Simulation summary

r²SCAN+rVV10 gives Tl3PmEr2Se6 (C2/m) an electron effective mass mn* (density of states) of 3.5 m₀, an electron effective density of states (Nc) at 300 K of 1.6e+20 per cm³, an energy separation between the two lowest conduction bands of 0.03 eV, a mh* of 0.28 m₀, a DOS effective mass m*_DOS (holes) of 0.30 m₀ and a NV (300 K) of 4.2e+18 per cm³.
r²SCAN+U predicts that Co₃NbO₈ (P1) has an electron effective mass mn* (density of states) of 6.9 m₀, an electron effective density of states (Nc) at 300 K of 4.5e+20 per cm³, an energy offset of the next same-spin conduction band of 0.05 eV, a spin splitting between the conduction band edges of 0.03 eV, a mh* of 6.0 m₀ and a DOS effective mass m*_DOS (holes) of 7.8 m₀.
DFT-r2SCAN predicts that Gd₄Si₂O₇S₃ (I4₁/amd) has an electron effective mass mn* (density of states) of 9.2 m₀, an electron effective density of states (Nc) at 300 K of 7e+20 per cm³, an energy offset of the next same-spin conduction band of 0.00 eV, a spin splitting between the conduction band edges of 0.34 eV, a mh* of 7.6 m₀ and a DOS effective mass m*_DOS (holes) of 4.6 m₀.
DFT-r2SCAN predicts that BaAu(HF₂)F₄ (P-1) has an electron effective mass mn* (density of states) of 8.9 m₀, an electron effective density of states (Nc) at 300 K of 6.6e+20 per cm³, an energy separation between the two lowest conduction bands of 3.11 eV, a mh* of 9.3 m₀, a DOS effective mass m*_DOS (holes) of 14 m₀ and a NV (300 K) of 1.4e+21 per cm³.